According to r2SCAN, a neutral Au-on-K antisite (site 3 of 3) in cesium potassium gold antimonide (CsK3Au2Sb2) [Pm, monoclinic] (32-atom supercell, elemental reference states) has a formation enthalpy of 0.70 eV.